According to r2SCAN meta-GGA, AlGaPt (F-43m) has a bulk modulus (K) of 141 GPa, a shear modulus of 32 GPa and an elastic modulus of 90 GPa.

According to r2SCAN meta-GGA, ZnCuZr (Imma) has a bulk modulus (K) of 123 GPa, a shear modulus of 61 GPa and an elastic modulus of 157 GPa.

According to r²SCAN+rVV10, LiLuTeSe (P-3m1) has a bulk modulus (K) of 41 GPa, a shear modulus of 24 GPa and an elastic modulus of 60 GPa.

According to r2SCAN meta-GGA, D03-type AlV3 has a bulk modulus (K) of 148 GPa, a shear modulus of 80 GPa and an elastic modulus of 204 GPa.